DFT results

Within r²SCAN+rVV10, CsNb2Sb2 (P-3m1) is found to have an average surface energy of the equilibrium crystal shape of 0.28 J m-2, a Wulff area fraction of the main facet family of 73 %, an equilibrium crystal shape (ECS) flatness of 5.36, an elongation of the equilibrium morphology of 1 and a 5 nm particle formation energy of -0.303 eV atom⁻¹.

Within r²SCAN+rVV10, CsNaC14Bi6 (P6) (remark: with most of the surface rearranged) is found to have an average surface energy of the equilibrium crystal shape of 0.38 J m-2, a Wulff area fraction of the main facet family of 78 %, an equilibrium crystal shape (ECS) flatness of 8.51, an elongation of the equilibrium morphology of 1 and a Wulff shape sphericity Ψ of 0.49.